Calculated properties

According to r2SCAN+rVV10, a surface Cu atom (bonded to 8 Cu, and to O of the adsorbate; 0.1 Å above the adsorbate-free surface's top heavy atom; one of 4 alike) beside intact adsorbed O3 on pristine copper (100) substrate (areal coverage of 0.99 per square nanometer) (remark: at best metastable, as a reacted form is lower) has a shortest Cu-Cu bond distance of 2.47 Å, a d_max(Cu–Cu) of 2.67 Å and a surface–adsorbate Cu–O bond length of 1.95 Å.